## HfN (P63/mmc)
r2SCAN results
spin polarisation of the current, negative for the minority spin: 0.00 %
lowest plasma frequency of any direction: 2.09 eV
highest plasma frequency of any direction: 3.28 eV
resistivity times mean free path: 43.6 10⁻¹⁶ Ω m²
resistivity times mean free path, along the best axis: 29.9 10⁻¹⁶ Ω m²
resistivity times mean free path, along the worst axis: 56.6 10⁻¹⁶ Ω m²

## PtAl4 (Cmmm)
r2SCAN results
spin polarisation of the current, negative for the minority spin: 0.00 %
lowest plasma frequency of any direction: 5.39 eV
highest plasma frequency of any direction: 6.84 eV
resistivity times mean free path: 13.0 10⁻¹⁶ Ω m²
resistivity times mean free path, along the best axis: 10.6 10⁻¹⁶ Ω m²
resistivity times mean free path, along the worst axis: 15.3 10⁻¹⁶ Ω m²

## 3R-tantalum disulphide
r2SCAN results
spin polarisation of the current, negative for the minority spin: 0.00 %
lowest plasma frequency of any direction: 0.56 eV
highest plasma frequency of any direction: 3.64 eV
resistivity times mean free path: 16.8 10⁻¹⁶ Ω m²
resistivity times mean free path, along the best axis: 11.4 10⁻¹⁶ Ω m²
resistivity times mean free path, along the worst axis: 413.4 10⁻¹⁶ Ω m²

## orthorhombic Ni₃SeS₂ (#44)
r2SCAN results
spin polarisation of the current, negative for the minority spin: 2 %
lowest plasma frequency of any direction: 2.57 eV
highest plasma frequency of any direction: 5.04 eV
resistivity times mean free path: 12.1 10⁻¹⁶ Ω m²
resistivity times mean free path, along the best axis: 7.8 10⁻¹⁶ Ω m²
resistivity times mean free path, along the worst axis: 24.1 10⁻¹⁶ Ω m²

## orthorhombic Sr₃Li₂Ge₃ (#63)
r²SCAN+rVV10 results
spin polarisation of the current, negative for the minority spin: 0.00 %
root-mean-square Fermi velocity: 3.40 10⁵ m/s
lowest plasma frequency of any direction: 1.17 eV
resistivity times mean free path: 36.8 10⁻¹⁶ Ω m²
resistivity times mean free path, along the best axis: 21.9 10⁻¹⁶ Ω m²
resistivity times mean free path, along the worst axis: 100.7 10⁻¹⁶ Ω m²

## orthorhombic GaGe (#63)
r2SCAN results
spin polarisation of the current, negative for the minority spin: 0.00 %
lowest plasma frequency of any direction: 6.04 eV
highest plasma frequency of any direction: 8.43 eV
resistivity times mean free path: 11.2 10⁻¹⁶ Ω m²
resistivity times mean free path, along the best axis: 9.1 10⁻¹⁶ Ω m²
resistivity times mean free path, along the worst axis: 14.2 10⁻¹⁶ Ω m²

## hexagonal Mo₃CsO₉ (#191)
r²SCAN+rVV10 results
spin polarisation of the current, negative for the minority spin: 0.00 %
root-mean-square Fermi velocity: 7.71 10⁵ m/s
lowest plasma frequency of any direction: 2.80 eV
resistivity times mean free path: 31.3 10⁻¹⁶ Ω m²
resistivity times mean free path, along the best axis: 18.3 10⁻¹⁶ Ω m²
resistivity times mean free path, along the worst axis: 48.5 10⁻¹⁶ Ω m²

## SrY2Te3 (P63/mmc)
r2SCAN results
spin polarisation of the current, negative for the minority spin: 0.00 %
lowest plasma frequency of any direction: 1.95 eV
highest plasma frequency of any direction: 3.50 eV
resistivity times mean free path: 28.1 10⁻¹⁶ Ω m²
resistivity times mean free path, along the best axis: 22.4 10⁻¹⁶ Ω m²
resistivity times mean free path, along the worst axis: 58.2 10⁻¹⁶ Ω m²

## rhombohedral AlZn₃ (#166)
r2SCAN results
spin polarisation of the current, negative for the minority spin: 0.00 %
lowest plasma frequency of any direction: 9.47 eV
highest plasma frequency of any direction: 9.60 eV
resistivity times mean free path: 7.8 10⁻¹⁶ Ω m²
resistivity times mean free path, along the best axis: 7.6 10⁻¹⁶ Ω m²
resistivity times mean free path, along the worst axis: 8.2 10⁻¹⁶ Ω m²

## orthorhombic Pd₅Te₄ (#25)
r2SCAN results
spin polarisation of the current, negative for the minority spin: 0.00 %
lowest plasma frequency of any direction: 2.77 eV
highest plasma frequency of any direction: 3.65 eV
resistivity times mean free path: 17.1 10⁻¹⁶ Ω m²
resistivity times mean free path, along the best axis: 13.4 10⁻¹⁶ Ω m²
resistivity times mean free path, along the worst axis: 20.8 10⁻¹⁶ Ω m²

## orthorhombic InAu₃Ag₃ (#40)
r2SCAN results
spin polarisation of the current, negative for the minority spin: 0.00 %
lowest plasma frequency of any direction: 5.19 eV
highest plasma frequency of any direction: 7.99 eV
resistivity times mean free path: 12.7 10⁻¹⁶ Ω m²
resistivity times mean free path, along the best axis: 9.4 10⁻¹⁶ Ω m²
resistivity times mean free path, along the worst axis: 20.1 10⁻¹⁶ Ω m²

## orthorhombic RhVB₃ (#63)
r2SCAN results
spin polarisation of the current, negative for the minority spin: 0.00 %
lowest plasma frequency of any direction: 2.88 eV
highest plasma frequency of any direction: 4.21 eV
resistivity times mean free path: 14.8 10⁻¹⁶ Ω m²
resistivity times mean free path, along the best axis: 11.7 10⁻¹⁶ Ω m²
resistivity times mean free path, along the worst axis: 28.6 10⁻¹⁶ Ω m²

## orthorhombic IrBa₂B (#63)
r2SCAN results
spin polarisation of the current, negative for the minority spin: 0.00 %
lowest plasma frequency of any direction: 1.77 eV
highest plasma frequency of any direction: 5.47 eV
resistivity times mean free path: 20.8 10⁻¹⁶ Ω m²
resistivity times mean free path, along the best axis: 9.1 10⁻¹⁶ Ω m²
resistivity times mean free path, along the worst axis: 61.8 10⁻¹⁶ Ω m²

## monoclinic Ni₅Si₃ (#15)
r2SCAN results
spin polarisation of the current, negative for the minority spin: 0.00 %
lowest plasma frequency of any direction: 3.45 eV
highest plasma frequency of any direction: 3.64 eV
resistivity times mean free path: 14.1 10⁻¹⁶ Ω m²
resistivity times mean free path, along the best axis: 13.5 10⁻¹⁶ Ω m²
resistivity times mean free path, along the worst axis: 14.7 10⁻¹⁶ Ω m²

## tetragonal InCd₃Ag₃ (#107)
r2SCAN results
spin polarisation of the current, negative for the minority spin: 0.00 %
lowest plasma frequency of any direction: 7.25 eV
highest plasma frequency of any direction: 7.76 eV
resistivity times mean free path: 12.2 10⁻¹⁶ Ω m²
resistivity times mean free path, along the best axis: 11.6 10⁻¹⁶ Ω m²
resistivity times mean free path, along the worst axis: 13.5 10⁻¹⁶ Ω m²

## cubic Zn₂AuAg (#225)
r2SCAN results
spin polarisation of the current, negative for the minority spin: 0.00 %
lowest plasma frequency of any direction: 9.28 eV
highest plasma frequency of any direction: 9.28 eV
resistivity times mean free path: 8.5 10⁻¹⁶ Ω m²
resistivity times mean free path, along the best axis: 8.5 10⁻¹⁶ Ω m²
resistivity times mean free path, along the worst axis: 8.5 10⁻¹⁶ Ω m²

## cubic Hf₃MgN₄ (#221)
r2SCAN results
spin polarisation of the current, negative for the minority spin: 0.00 %
lowest plasma frequency of any direction: 6.71 eV
highest plasma frequency of any direction: 6.71 eV
resistivity times mean free path: 12.8 10⁻¹⁶ Ω m²
resistivity times mean free path, along the best axis: 12.8 10⁻¹⁶ Ω m²
resistivity times mean free path, along the worst axis: 12.8 10⁻¹⁶ Ω m²

## trigonal Al₂Ti₆O (#164)
r2SCAN results
spin polarisation of the current, negative for the minority spin: 0.00 %
lowest plasma frequency of any direction: 1.26 eV
highest plasma frequency of any direction: 1.86 eV
resistivity times mean free path: 35.2 10⁻¹⁶ Ω m²
resistivity times mean free path, along the best axis: 26.4 10⁻¹⁶ Ω m²
resistivity times mean free path, along the worst axis: 42.2 10⁻¹⁶ Ω m²

## triclinic Bi₃SnSb₆ (#1)
r²SCAN+rVV10 results
spin polarisation of the current, negative for the minority spin: 0.00 %
root-mean-square Fermi velocity: 8.02 10⁵ m/s
lowest plasma frequency of any direction: 2.77 eV
resistivity times mean free path: 31.9 10⁻¹⁶ Ω m²
resistivity times mean free path, along the best axis: 24.9 10⁻¹⁶ Ω m²
resistivity times mean free path, along the worst axis: 47.0 10⁻¹⁶ Ω m²

## tetragonal Li₅Te₄I (#139)
r²SCAN+rVV10 results
spin polarisation of the current, negative for the minority spin: 0.00 %
root-mean-square Fermi velocity: 4.17 10⁵ m/s
lowest plasma frequency of any direction: 1.18 eV
resistivity times mean free path: 17.6 10⁻¹⁶ Ω m²
resistivity times mean free path, along the best axis: 12.4 10⁻¹⁶ Ω m²
resistivity times mean free path, along the worst axis: 99.4 10⁻¹⁶ Ω m²

## CsCo2P2 (I4/mmm)
r2SCAN results
spin polarisation of the current, negative for the minority spin: 0.00 %
lowest plasma frequency of any direction: 0.92 eV
highest plasma frequency of any direction: 3.80 eV
resistivity times mean free path: 23.2 10⁻¹⁶ Ω m²
resistivity times mean free path, along the best axis: 15.9 10⁻¹⁶ Ω m²
resistivity times mean free path, along the worst axis: 290.8 10⁻¹⁶ Ω m²

## rhombohedral Sn₅Sb₆ (#166)
r2SCAN results
spin polarisation of the current, negative for the minority spin: 0.00 %
lowest plasma frequency of any direction: 6.20 eV
highest plasma frequency of any direction: 6.42 eV
resistivity times mean free path: 13.4 10⁻¹⁶ Ω m²
resistivity times mean free path, along the best axis: 13.2 10⁻¹⁶ Ω m²
resistivity times mean free path, along the worst axis: 13.9 10⁻¹⁶ Ω m²

## 1T-iridium ditelluride
r2SCAN results
spin polarisation of the current, negative for the minority spin: 0.00 %
lowest plasma frequency of any direction: 4.02 eV
highest plasma frequency of any direction: 5.47 eV
resistivity times mean free path: 13.3 10⁻¹⁶ Ω m²
resistivity times mean free path, along the best axis: 11.3 10⁻¹⁶ Ω m²
resistivity times mean free path, along the worst axis: 20.3 10⁻¹⁶ Ω m²

## tetragonal InBiSe₂ (#123)
r²SCAN+rVV10 results
spin polarisation of the current, negative for the minority spin: 0.00 %
root-mean-square Fermi velocity: 9.32 10⁵ m/s
lowest plasma frequency of any direction: 4.90 eV
resistivity times mean free path: 18.8 10⁻¹⁶ Ω m²
resistivity times mean free path, along the best axis: 16.2 10⁻¹⁶ Ω m²
resistivity times mean free path, along the worst axis: 20.5 10⁻¹⁶ Ω m²